Calculations on the (100) surface of W2MoSi6 in C2/m (5.9 Å film) with PBE yield a surface energy of 2.37 J m-2. With r2SCAN, we obtain for the Na2ThF6 (10-10) surface in P-62m (20.7 Å slab) a surface energy of 0.32 J m-2.